Calculated properties

compound; system; functional; remark; solution energy relative to bulk Au [eV]
additional gold atom in the amorphous Ni50Ta50 matrix; starting positions at the largest voids, after relaxation, mean over sites; PBEsol on r2SCAN geometries; "not checked against measurements; a learned potential made the glass"; 0.39